Computed values

* bare Co(0001) slab, surface Co atom (bonded to 9 Co, and to Cl and Hf of the adsorbate; 0.1 Å above the adsorbate-free surface's top heavy atom) beside the adsorbed product of the step HfCl4 → HfCl3* + Cl*, coverage 1.19 per nm²: RPBE ΔSCF on r²SCAN+rVV10 geometries (remark: its lab check passed, but had no case like this; its calibration, in a metal, may not carry over; the product may have lower forms; about the mean of a spin-split line) Co 2p3/2 binding energy (referenced to the Fermi level, calibrated to one measured line) 778.12 eV